Simulation summary

compound; system; functional; remark; ⁶⁷Zn C_Q [MHz]; quadrupolar asymmetry parameter η_Q
a-InGaZnO4 at a low density of 5.24 g/cm³; "Zn atom (bonded to 3 O; to 4 O without the defect; 1.62 Å from the defect) at an O vacancy (charge 0; the missing O was bonded to 1 Ga and 2 Zn; nearest metals Ga at 1.4 Å, Zn at 1.6 Å, Zn at 2.4 Å, Zn at 3.2 Å and In at 3.5 Å)"; r²SCAN; "such values missed their lab check; a learned potential made the glass"; -12.8; 0.20